Simulation summary

Within DFT-LDA, 1T-TiSe2 (P-3m1) is found to have a density of states within about 0.4 eV of the Fermi level of 0.327 states/eV per atom.
Within DFT (PBEsol), a neutral Pd vacancy defect (Vac_Pd) in pyrite PdSe2 (24 atoms per supercell) is found to have a density of states within about 0.4 eV of the Fermi level of 0.562 states/eV per atom.
A neutral B vacancy defect (Vac_B) in BAlAsSb (Pmm2) (32 atoms per supercell) was studied in DFT (PBEsol), where its density of states within about 0.4 eV of the Fermi level equals 0.204 states/eV per atom.
Within DFT (PBE), LaZn2Pt3 (Cmmm) is found to have a density of states within about 0.4 eV of the Fermi level of 0.445 states/eV per atom.
A neutral Ti vacancy defect (Vac_Ti) (site 2 of 2) in ordered TiSi0.75Ge0.25 (P2/m) (32 atoms per supercell) was studied in PW91, where its density of states within about 0.4 eV of the Fermi level equals 0.631 states/eV per atom.
VWS4 (P-6m2) was studied in DFT (PBE), where its density of states within about 0.4 eV of the Fermi level equals 0.297 states/eV per atom, its spin polarisation near the Fermi level equals -19.56 % and its largest spin moment on one atom equals 0.651 μB.
A neutral Ti vacancy (site 1 of 2) in HfZrTi4N6 (P-1) (24-atom cell) was studied in r2SCAN meta-GGA, where its density of states within about 0.4 eV of the Fermi level equals 0.335 states/eV per atom.
Within DFT (PBEsol), WC-type WN is found to have a density of states within about 0.4 eV of the Fermi level of 0.515 states/eV per atom.
The (010) surface of orthorhombic PtSi (Pnma) (9.0 Å film) was studied in optB88-vdW, where its density of states within about 0.4 eV of the Fermi level equals 0.364 states/eV per atom.
A neutral O vacancy defect (Vac_O) (next to 1 Pt and 2 Ru) in PtRuO4 (Cmmm) (24 atoms per supercell) was studied in DFT (PBE), where its density of states within about 0.4 eV of the Fermi level equals 0.519 states/eV per atom.
Within DFT (PBEsol), Mn substituting for Cu (Mn_Cu) (site 2 of 4) in Cu7Ag2Au3 (P-4m2) (doped with 7.14% manganese) (remark: doubtful) is found to have a density of states within about 0.4 eV of the Fermi level of 0.327 states/eV per atom.
Within AM05, P substituting for As in Mg2AgCuAs2 (P-4m2) (1 in 8) is found to have a density of states within about 0.4 eV of the Fermi level of 0.091 states/eV per atom.
MnP-type PdGe was studied in DFT-LDA, where its density of states within about 0.4 eV of the Fermi level equals 0.260 states/eV per atom.
Zr5C2N3 (R-3m) was studied in r2SCAN meta-GGA, where its density of states within about 0.4 eV of the Fermi level equals 0.248 states/eV per atom.
Nb3Ta2Ti3C4 (P3m1) was studied in optB88-vdW (remark: doubtful: the average over energy may be far from the value at the Fermi level itself, and can even change the other way), where its density of states within about 0.4 eV of the Fermi level equals 0.691 states/eV per atom.
IrLaGe3 (I4mm) was studied in DFT (PBE), where its density of states within about 0.4 eV of the Fermi level equals 0.330 states/eV per atom.